Calculated properties

formula	space group	case	theory	remark	result
Ta2N	P-3m1	random distribution of O on the N sublattice, N-site fraction 9%, overall site fraction 3.0/100	PBEsol	-	mass density 15.8 g/cm3; relative volume difference from the pristine crystal with the same number of sites (uncertain by 0.5 percentage points or more) 0.0 %
wurtzite GaN	P63mc	Si on Ga's site next to interstitial H, charge 0, Cs symmetry, local vibrational mode: the 8th highest of 11, mostly of atoms other than the defect's H and Si, in a phonon gap	r²SCAN	-	fractional contribution to the mode's kinetic energy from the larger contributor of 2 nitrogen atoms 1.82 Å from the defect's silicon 0.44; modal KE fraction (N neighbour, 1.94 Å from defect Si) 0.20; kinetic energy distribution (KED) fraction for the more weakly contributing of 2 N atoms located 1.82 Å from the defect Si 0.14; mode kinetic energy fraction on the defect Si 0.05
the gas-phase dissociative ionization e⁻ + SiF3(NH2) → SiF2(NH2) + F⁺ + 2 e⁻	-	-	CCSD(T)//ωB97X-D3(BJ)	not checked against measurements	thermochemical threshold at 0 K 24.42 eV
TiN	Fm-3m	under [111] uniaxial tensile stress	RPBE	-	tensile stress (true) at 1% extension 4.05 GPa; tensile stress (true) at 2.5% extension 10.0 GPa; tensile stress (true) at 5% extension 19.6 GPa; tensile stress (true) at 7.5% extension 28.7 GPa; tensile stress (true) at 10% extension 37.5 GPa; tensile stress (true) at 12.5% extension 45.7 GPa
Si0.5Ge0.5(100)-(2×1), with one H on each dimer atom	-	recoil ejection of SiH from the surface, kick 25° from the outward normal at a random open azimuth to the group SiH as a whole, which has 3 Si-Ge bonds to the surface and whose Si lies 1.47 Å below the highest atom, 1.22 nm² cell at 0 K	HSE06 on r2SCAN geometries	not checked against measurements	frozen-geometry removal energy E_rem of neutral SiH 6.60 eV
gas-phase reaction GeMe3I → GeMe3 + I	-	-	a collision-limit estimate on r2SCAN-D4//PBE0-D3(BJ)	not checked against measurements	log10 of an upper bound on the high-pressure rate constant in s⁻¹ at 200 °C -16.2; log10 of an upper bound on the high-pressure rate constant in s⁻¹ at 300 °C -10.5; log10 of an upper bound on the high-pressure rate constant in s⁻¹ at 400 °C -6.5
B in place of one Ti atom 1.0 Å below the Si-terminated C54-TiSi2(111) surface	-	axes a < b < c, B relaxes off the site	rev-vdW-DF2	this method missed its lab check on pure metals; the clean surface is partly reconstructed; a host atom moved far off its site; reference state: metastable, as the impurity lies lower away from the site	segregation energy relative to the equivalent site 4.7 Å below the surface (negative if this site is favored) -1.76 eV
the 180° domain wall on (11-20) in wurtzite Al0.833Y0.167N	-	the armchair inversion boundary, one random arrangement of 240 sites	LDA on r2SCAN+rVV10 geometries	not checked against measurements	E_DW 246 mJ/m²; mean energy barrier for one-step propagation of a planar domain wall 231 mJ/m²
H-terminated Si(110) (one H per top-layer Si atom)	-	reaction Si-H* + BuSH → Si-SBu* + H2 (BuSH = butanethiol), cell footprint 1.25 nm²	rev-vdW-DF2//r2SCAN+rVV10	r2SCAN+rVV10 missed its lab check on barriers	energy barrier with respect to the adsorbed state 1.70 eV; TS energy relative to separated reactants 1.31 eV
pristine Pt(111)	-	one impact of a neutral 6.8 eV Xe atom, projectile launched 30° from the normal, aimed to miss one top-layer platinum atom by 1.53 Å and another by 1.72 Å, 0 K substrate, taken when the projectile feels the strongest force	r²SCAN	not checked against measurements; one trajectory, not a mean	potential energy relative to the slab at rest and the projectile at infinity 2.96 eV
gaseous Cu(N2)	-	name: (dinitrogen)copper	binary-encounter-Bethe (BEB) theory on Hartree-Fock orbitals with an ωB97M-V threshold	not checked against measurements; Hartree-Fock's electronic state may differ from DFT's	total cross section for ionization by electron impact at 50 eV 5.73 Å²; total cross section for ionization by electron impact at 70 eV 6.18 Å²; total cross section for ionization by electron impact at 100 eV 6.24 Å²; total cross section for ionization by electron impact at 200 eV 5.53 Å²; total cross section for ionization by electron impact at 500 eV 3.74 Å²; total cross section for ionization by electron impact at 1000 eV 2.45 Å²
OH adsorbed on the Al-terminated θ-CuAl2(001) surface	-	-	rev-vdW-DF2	this method missed its lab check	formation energy relative to H2O(g) and H2(g) -1.49 eV
the reaction SiH* → H* + Si* on Ni-terminated δ-Ni2Si(100) (axes b < a < c)	-	-	optB88-vdW//rev-vdW-DF2	the same calculation in rev-vdW-DF2 missed its lab check	intrinsic activation energy of the surface step, from the adsorbed reactant 0.29 eV
H_i in a-In-Ga-Zn-O (In:Ga:Zn = 2:2:1)	-	-1 charge state, H–In bond lengths 1.78 Å and 2.04 Å, shortest H···O distance 2.53 Å	r²SCAN	a learned potential made the glass; this method's wavenumbers just missed their lab check	top harmonic frequency among the H vibrations 1654 cm-1; Bader charge on H -0.43 e
the gas-phase ligand exchange InF3 + AlCl3 → InClF2 + AlCl2F	-	-	ωB97X-D3(BJ)	-	newly formed In–Cl bond distance in product 1 2.27 Å; Mayer bond index for the In-Cl bond formed in the first product 1.09; Hirshfeld partial charge on the In atom of the first product 0.87 e; Al-F bond length in the second product (bond formed by the reaction) 1.64 Å; Al–F Mayer bond order in the second product (new bond) 1.15; Hirshfeld charge of the aluminum atom in the second product 0.64 e
gas-phase dissociative ionization e⁻ + SiI(OMe) → Si(OMe)⁺ + I + 2 e⁻	-	-	ωB97M-V//ωB97X-D3(BJ)	not checked against measurements	thermochemical threshold at 0 K 9.18 eV